First-principles data

| Compound | Space group | Theory | Mean atomic volume [Å3/atom] |
|---|---|---|---|
| WCrP2I2 | P-6m2 | DFT-LDA | 19 |
| GaAlO₃ | Cm, no. 8 | DFT (PBEsol) | 10 |